r2SCAN meta-GGA gives Lu2O2S (P-3m1) a formation energy of -3.46 eV atom⁻¹.
r2SCAN meta-GGA predicts that EuPdIn2 (Cmcm) has a formation energy of -0.72 eV atom⁻¹.